First-principles data

Task: estimate the rev-vdW-DF2 result for the reaction SiH3CH3* → SiH2CH3* + H* on Si-terminated tetragonal WSi2(112) precovered with 4.8 CH3 per nm² (1.24 nm² cell) (remark: the surface itself rearranges; the layer rearranges into a higher form than its reference, and a lower one may exist; the barrier may be too low, as DFT didn't follow the whole path; DFT didn't follow the whole path).
Answer: Si-H bond length in the transition state (breaking bond) 2.02 Å, ν‡ (magnitude of the imaginary frequency, fixed slab) 257 cm^-1, q_ads(TS), net Bader charge -0.43 e and ΔE_ZPE‡ for the forward reaction -0.07 eV

Q: What does r2SCAN ΔSCF give for Mg on In's site next to a vacancy of P in zinc-blende InP (F-43m) (charge +2, atom: In with 3 P at 2.49 to 2.50 Å, 3.1 Å from the defect) (remark: such values missed their lab check, which had only other elements; one k-point can split like atoms by about 0.3 eV)?
A: The In 3d core-electron binding energy shift (ΔCEBE) relative to the pristine lattice is 1.04 eV, the initial-state component of the indium 3d XPS chemical shift, referenced to the defect-free host is 1.10 eV and the final-state relaxation contribution to the In 3d BE shift from the perfect-lattice value is -0.06 eV.

Task: estimate the PBEsol on r2SCAN geometries result for an Zn atom inserted into amorphous Ti38B25N37 (relaxed from the largest voids, mean over sites) (remark: not checked against measurements; a learned potential made the glass).
Answer: E_sol (ref. bulk Zn) 0.99 eV

Task: estimate the PBE0-D3(BJ)/SMD//B3LYP-D4 with no outer waters result for the aqueous-phase process [Mo(H2O)6]³⁺ + C2H4O7P2⁴⁻ → [Mo(C2H5O7P2)(OH)(H2O)3]⁻ + 2 H2O (ligand, in any protonation state: 1-hydroxyethane-1,1-diphosphonate) (remark: the same calculation in ωB97M-V/SMD missed its lab check; the method's mean absolute error on like measurements is 10.0 log units).
Answer: log10 K_assoc at T = 25 °C 50.7

Task: estimate the r2SCAN+rVV10 result for the reaction GaCH3(g) + H* → GaH(CH3)* (insertion in a surface bond) at a surface Ge atom on H-covered Ge(110) (1.36 nm² cell).
Answer: d(Ga–Ge) at the TS (bond formed) 3.22 Å, d(Ga–H) at the TS (bond formed) 1.58 Å, R(Ge-H) in the transition-state geometry, bond broken 2.19 Å and lower bound on the imaginary frequency of the transition state 578 cm^-1

Task: estimate the LAK on r2SCAN geometries result for an O atom (bonded to 1 In, 1 Ga and 2 Zn; 3.99 Å from the defect) at an O vacancy with one H 2.2 Å away (charge -1; as H on metal; the missing O was bonded to 1 In, 1 Ga and 2 Zn; the metals nearest to the vacant site are Ga at 1.7 Å, Zn at 1.8 Å, Zn at 2.3 Å, In at 2.4 Å and Zn at 2.9 Å) in amorphous InGaZnO4 (cooled at 3 K/ps) (remark: such values missed their lab check; a learned potential made the glass; metals trap two of the electrons, and in HSE06 such forms are almost never as stable as charge +1).
Answer: ¹⁷O NMR quadrupolar coupling parameter C_Q 1.59 MHz

Task: estimate the r2SCAN+rVV10 with HSE06 band edges result for a Ca-for-Al substitution (Ca_{Al}) in ordered In0.75Al0.25As (P-43m) (an ordered alloy, with the pure elements as reservoirs) (remark: not converged with the cell's size; not checked against measurements).
Answer: energy of defect formation with the Fermi level at the gap centre 0.12 eV and ground-state defect charge for EF − EV = Eg/2 -1 e

Task: estimate the r2SCAN molecular dynamics result for one impact of a neutral 25 eV Ar atom on Cu(100) without adsorbates (incident along the normal, aimed at a point 0.1 Å from the highest Cu atom, on a line that passes 0.10 Å from Cu at the top and 1.69 Å from Cu 1.8 Å below the top, slab at 0 K, depths below the host's highest atom, negative above it) (remark: one trajectory, not a mean).
Answer: slab kinetic energy at 1.2 fs 0.00 eV, slab kinetic energy at 7.1 fs 0.00 eV, slab kinetic energy at 13 fs 0.00 eV, slab kinetic energy at 19 fs 0.01 eV, slab kinetic energy at 25.5 fs 1.40 eV and slab kinetic energy at 27 fs 3.82 eV